Simulation summary

monoclinic Bi1 Ca2 F1(0 0 1) slab in #14, slab thickness = 10.3 Å; SevenNet-l3i5 (machine-learned potential); surface energy: 0.2 J/m²
tetragonal Hf3 Pd2 Zr1(1 1 0) slab in #99, slab thickness = 9.3 Å; SCAN+rVV10 (remark: doubtful: it includes the strain energy of another functional's geometry); surface energy: 2.1 J/m²
MgYRh in Pnma, (010) surface, 8.1 Å film; SevenNet-0 (machine-learned potential); surface energy: 1.0 J/m²
hexagonal C2 Ge1 In1 Ti4(11-20) slab in #187, slab thickness = 7.7 Å; r2SCAN+SOC (remark: doubtful: it includes the strain energy of another functional's geometry); surface energy: 2.3 J/m²
Pd2NiSn4 in R-3m, (10-11) surface, 10.8 Å film; MACE-MPA-0 (machine-learned potential); surface energy: 0.7 J/m²
tetragonal Ba1 In2 Te4(1 0 0) slab in #97, slab thickness = 16.9 Å; PET-MAD-S 1.6 (machine-learned potential); surface energy: 0.2 J/m²
hexagonal Cu1 Mg3 Y2(10-10) slab in #194, slab thickness = 5.1 Å; PBEsol; surface energy: 1.0 J/m²
Pt2Cu in Pnma, (001) surface, 12.2 Å film; MEAM (force field); surface energy: 1.7 J/m²
monoclinic sodium hexafluoroscandate(0 0 1) slab, slab thickness = 16.2 Å; r2SCAN; surface energy: 0.5 J/m²
orthorhombic Ag2 Cl1 F2(0 0 1) slab in #70, slab thickness = 9.5 Å; SevenNet-l3i5 (machine-learned potential); surface energy: 0.1 J/m²
monoclinic Ba1 In1 Zn1(0 1 0) slab in #12, slab thickness = 10.0 Å; TM (remark: doubtful: it includes the strain energy of another functional's geometry); surface energy: 0.7 J/m²
cubic Al1 W1(0 0 1) slab in #227, slab thickness = 10.9 Å; PBEsol; surface energy: 2.7 J/m²